Ra2LuNbO6 in Fm-3m by r2SCAN meta-GGA -> CBM effective mass 0.78 m_e
K6MgBr8 in Fm-3m by r²SCAN+rVV10 -> CBM effective mass 0.42 m_e
TlNiAsBr6 in P312 by r²SCAN+U+rVV10 -> CBM effective mass 14.00 m_e
SrZn2P2 in I4/mmm by r2SCAN meta-GGA -> CBM effective mass 0.29 m_e
Ag3RhCl6 in P21/c by r2SCAN meta-GGA -> CBM effective mass 2.00 m_e
Na8SnSi6O18 in R-3m by r2SCAN meta-GGA -> CBM effective mass 0.51 m_e
Ba4OI6 in P63mc by r²SCAN+rVV10 -> CBM effective mass 2.10 m_e
CsK4Cl5 in Immm by r²SCAN+rVV10 -> CBM effective mass 0.45 m_e
Lu3IrO7 in P21/m by r2SCAN meta-GGA -> CBM effective mass 4.00 m_e
V2O2F3 in P-1 by r²SCAN+U -> CBM effective mass 3.80 m_e
Cs2Ag2PbBr6 in C2/m by r²SCAN+rVV10 -> CBM effective mass 0.39 m_e
Ba3LaV3O12 in Cm by r2SCAN meta-GGA -> CBM effective mass 5.90 m_e
Li3YU2Te6 in C2/m by r²SCAN+rVV10 -> CBM effective mass 0.38 m_e
HoI2Cl in C2/m by r²SCAN+rVV10 -> CBM effective mass 1.40 m_e
Mg3As2 in P42/nmc by r2SCAN meta-GGA -> CBM effective mass 0.33 m_e
C14H12N4O3S in P21 by r²SCAN+rVV10 -> CBM effective mass 22.00 m_e
ordered Cs0.5Li0.5CuCl2 in I222 by r²SCAN+rVV10 -> CBM effective mass 0.63 m_e
C24H16Cl2Cu2N2O2 in P-1 by r²SCAN+rVV10 -> CBM effective mass 6.90 m_e
NaCu3TiSe4 in P-43m by r2SCAN meta-GGA -> CBM effective mass 1.70 m_e
Ba3MnSn2O9 in P-3m1 by r²SCAN+U -> CBM effective mass 0.59 m_e
Na3LaNd2Se6 in C2/m by r²SCAN+rVV10 -> CBM effective mass 0.53 m_e
K3Er2YS6 in C2/m by r²SCAN+rVV10 -> CBM effective mass 0.55 m_e
C18H30Cl2O2P2PtS2 in P-1 by r²SCAN+rVV10 -> CBM effective mass 3.40 m_e
CeThN2Te in I4mm by r2SCAN meta-GGA -> CBM effective mass 20.00 m_e